the gas-phase dissociative electron attachment e⁻ + NbO2(OH) → NbO(OH)⁻ + O by r2SCAN-D4//ωB97X-D3(BJ) (remark: not checked against measurements; a ground state's spin is unsure) -> 0 K thermochemical threshold energy 5.79 eV
gas-phase EI fragmentation pathway MoI₃ + e⁻ → MoI₂ + I⁺ + 2e⁻ by PBE0-D3(BJ)//ωB97X-D3(BJ) (remark: not checked against measurements; includes a large, rough spin-orbit shift) -> 0 K thermochemical threshold energy 12.97 eV
the gas-phase dissociative electron attachment e⁻ + AsO2(OH) → AsO2 + OH⁻ by ωB97M-V//ωB97X-D3(BJ) (remark: not checked against measurements) -> 0 K thermochemical threshold energy 1.44 eV
the gas-phase dissociative electron attachment e⁻ + Ge(SH) → Ge + SH⁻ by r2SCAN-D4//ωB97X-D3(BJ) (remark: not checked against measurements; an atom's spin-orbit lowering may be too small) -> 0 K thermochemical threshold energy 1.23 eV
gas-phase dissociative ionization e⁻ + Ru(EtCp)Et → RuEt⁺ (rearranged) + EtCp + 2 e⁻ by B2GP-PLYP-D3(BJ)//ωB97X-D3(BJ) (remark: not checked against measurements) -> 0 K thermochemical threshold energy 11.32 eV
gas-phase dissociative ionization e⁻ + SnCl3(SMe) → SnCl3⁺ + SMe + 2 e⁻ by r2SCAN-D4//ωB97X-D3(BJ) (remark: not checked against measurements) -> 0 K thermochemical threshold energy 11.35 eV
the gas-phase ion-pair formation e⁻ + ZnHI → ZnH⁺ + I⁻ + e⁻ by B2GP-PLYP-D3(BJ)//ωB97X-D3(BJ) (remark: not checked against measurements) -> 0 K thermochemical threshold energy 8.35 eV
gas-phase PH₃⁺ formation via e⁻ + W(CO)₅(PH₃) → W(CO)₅ + PH₃⁺ + 2e⁻ by PBE0-D3(BJ)//ωB97X-D3(BJ) (remark: not checked against measurements) -> 0 K thermochemical threshold energy 11.46 eV
the gas-phase dissociative electron attachment e⁻ + AlCl2(NHtBu) → AlCl(NHtBu)⁻ + Cl by B2GP-PLYP-D3(BJ)//ωB97X-D3(BJ) (remark: not checked against measurements) -> 0 K thermochemical threshold energy 3.40 eV
the gas-phase ion-pair formation e⁻ + MgFCl → MgCl⁺ + F⁻ + e⁻ by CCSD(T)//ωB97X-D3(BJ) (remark: not checked against measurements) -> 0 K thermochemical threshold energy 10.40 eV
loss of Cl⁻ from SiF₂ClI on gas-phase electron attachment to leave neutral SiF₂I by ωB97M-V//ωB97X-D3(BJ) (remark: not checked against measurements) -> 0 K thermochemical threshold energy 1.25 eV
gas-phase DEA pathway from TiCl₃(OSiH₃) to the fragment anion SiH₃O⁻ and its neutral counterpart TiCl₃ by CCSD(T)//ωB97X-D3(BJ) (remark: not checked against measurements; some of this molecule's thresholds have a large triples correction) -> 0 K thermochemical threshold energy 1.71 eV
capture of a free electron by vapor-phase GaCl₂(OCH₂CF₃) with dissociation to GaCl₂⁻ + OCH₂CF₃ by ωB97M-V//ωB97X-D3(BJ) (remark: not checked against measurements) -> 0 K thermochemical threshold energy 0.63 eV
gas-phase dissociative ionization e⁻ + Rh(hfac)(C2H4) → Rh(C2H4)⁺ + hfac + 2 e⁻, hfac: hexafluoroacetylacetonato by ωB97M-V//ωB97X-D3(BJ) (remark: not checked against measurements) -> 0 K thermochemical threshold energy 10.72 eV
the gas-phase dissociative ionization e⁻ + GaMe3(NH3) → GaMe2(NH3) + CH3⁺ + 2 e⁻ by PBE0-D3(BJ)//ωB97X-D3(BJ) (remark: not checked against measurements) -> 0 K thermochemical threshold energy 13.22 eV
gas-phase DEA reaction e⁻ + ReS → Re + S⁻ by r2SCAN-D4//ωB97X-D3(BJ) (remark: not checked against measurements; a ground state's spin is unsure) -> 0 K thermochemical threshold energy 2.40 eV
dissociative electron attachment to gas-phase HfF₃Cl yielding HfF₂Cl⁻ + F by PBE0-D3(BJ)//ωB97X-D3(BJ) (remark: not checked against measurements) -> 0 K thermochemical threshold energy 5.58 eV
gas-phase ion-pair formation e⁻ + Mo(OMe) → Mo⁺ + OCH3⁻ + e⁻ by r2SCAN-D4//ωB97X-D3(BJ) (remark: not checked against measurements) -> 0 K thermochemical threshold energy 9.01 eV
gas-phase dissociative electron attachment e⁻ + C3H6 → allyl⁻ + H, parent molecule: propene, allyl: allyl radical by PBE0-D3(BJ)//ωB97X-D3(BJ) (remark: not checked against measurements) -> 0 K thermochemical threshold energy 3.13 eV
the gas-phase dissociative ionization e⁻ + ZnF(acac) → Zn(acac) + F⁺ + 2 e⁻, acac: acetylacetonato by ωB97M-V//ωB97X-D3(BJ) (remark: not checked against measurements) -> 0 K thermochemical threshold energy 22.76 eV
ion-pair production in the gas phase (e + SnH₂Br₂ → SnH₂Br⁺ + Br⁻ + e) by r2SCAN-D4//ωB97X-D3(BJ) (remark: not checked against measurements) -> 0 K thermochemical threshold energy 7.79 eV
reaction RhH(g) + e⁻ → Rh⁺(g) + H⁻(g) + e⁻ by ωB97M-V//ωB97X-D3(BJ) (remark: not checked against measurements; an atom's spin-orbit lowering may be too small) -> 0 K thermochemical threshold energy 9.33 eV
the gas-phase dissociative ionization e⁻ + InH3(NCMe) → InH2(NCMe)⁺ + H + 2 e⁻, NCMe: acetonitrile by r2SCAN-D4//ωB97X-D3(BJ) (remark: not checked against measurements) -> 0 K thermochemical threshold energy 8.44 eV
capture of a free electron by vapor-phase Fe(C₄H₆)(CO) with dissociation to Fe(C₄H₆)⁻ + CO, ligand: butadiene by PBE0-D3(BJ)//ωB97X-D3(BJ) (remark: not checked against measurements; a ground state's spin is unsure) -> 0 K thermochemical threshold energy 1.17 eV
gas-phase dissociative ionization e⁻ + triaz → (CH3)2CHNNN⁺ + iPr + 2 e⁻, parent molecule: the neutral radical of the 1,3-diisopropyltriazenido ligand by ωB97M-V//ωB97X-D3(BJ) (remark: not checked against measurements) -> 0 K thermochemical threshold energy 9.99 eV
gas-phase dissociative ionization e⁻ + RhCp(N2) → RhCp + N2⁺ + 2 e⁻ by ωB97M-V//ωB97X-D3(BJ) (remark: not checked against measurements; a ground state's spin is unsure) -> 0 K thermochemical threshold energy 16.59 eV
capture of a free electron by vapor-phase InH₃(OH₂) with dissociation to InH₃⁻ + H₂O by ωB97M-V//ωB97X-D3(BJ) (remark: not checked against measurements) -> 0 K thermochemical threshold energy -0.08 eV
gas-phase dissociative ionization e⁻ + guan → (CH3)2CHNCNCH(CH3)2⁺ + NMe2 + 2 e⁻, parent molecule: the neutral radical of the N,N'-diisopropyl-2-dimethylamidoguanidinato ligand by r2SCAN-D4//ωB97X-D3(BJ) (remark: not checked against measurements) -> 0 K thermochemical threshold energy 8.75 eV
gas-phase dissociative ionization e⁻ + CuCl(py) → CuCl + pyridine⁺ + 2 e⁻, py: pyridine by r2SCAN-D4//ωB97X-D3(BJ) (remark: not checked against measurements) -> 0 K thermochemical threshold energy 11.02 eV
the gas-phase dissociative ionization e⁻ + GeH3(NMe2) → GeH3 + NMe2⁺ + 2 e⁻ by ωB97M-V//ωB97X-D3(BJ) (remark: not checked against measurements; a ground state's spin is unsure; the ion is taken intact, though it has a lower isomer) -> 0 K thermochemical threshold energy 11.80 eV
gas-phase EI fragmentation pathway PFBr₂ + e⁻ → PBr₂ + F⁺ + 2e⁻ by PBE0-D3(BJ)//ωB97X-D3(BJ) (remark: not checked against measurements) -> 0 K thermochemical threshold energy 22.14 eV
gas-phase dissociative electron attachment e⁻ + Mo(NtBu)(NH2) → Mo(NH2) + NtBu⁻ by ωB97M-V//ωB97X-D3(BJ) (remark: not checked against measurements; a structure keeps a stray imaginary mode) -> 0 K thermochemical threshold energy 4.27 eV